First-principles data

r²SCAN gives NaSmTe2 in R-3m an atomic volume of 33.4 Å³/atom.

PBEsol predicts that Ni2TeSe3S3 in P-31m ((2,2) superlattice) has a bulk modulus K of 68 GPa.

r²SCAN predicts that CaCdSi2O6 in P4/mmm (2 + 2 superlattice) has a ΔEf of -2.56 eV/atom.

PBEsol predicts that L10 NiFe in P4/mmm has a DOS near EF (about ±0.4 eV) of 0.832 states/eV per atom, a spin polarization ratio near the Fermi energy of -20.96 %, a Hill shear modulus of 103.6 GPa, a VRH Young's modulus of 266.2 GPa, a C11 of 390.6 GPa and a C12 of 43.65 GPa.

r²SCAN predicts that Mo4IrRhCo2 in P4/mmm (1 + 1 superlattice) has an atomic volume of 13.7 Å³/atom.

TASK predicts that Ca2Mg4Se3S3 in P2/c (2 + 2 superlattice) (remark: doubtful) has a conduction-band effective mass of 0.48 mₑ.

PBEsol gives BSiGeAs in I2_12_12_1 ((1,1) superlattice) a ΔEf of 0.01 eV/atom.

WC gives Ni4Si in Cmmm a DOS near EF (about ±0.4 eV) of 1.105 states/eV per atom.

r²SCAN+D3(BJ) gives a two-dimensional (2D) nanosheet of SiP an electron affinity χ of 4.49 eV.

LDA gives delafossite AgScO2 (remark: doubtful: it includes the strain energy of another functional's geometry) a ΔEf of -2.54 eV/atom.

r²SCAN gives NaLiTiCrSe4 in P2/m ((1,1) superlattice) a net spin moment of 0.50 Bohr magnetons per atom.

PET-OMAD-S (machine-learned potential) gives Sr2Pt6BC in P4mm ((2,2) superlattice) an atomic volume of 16.0 Å³/atom.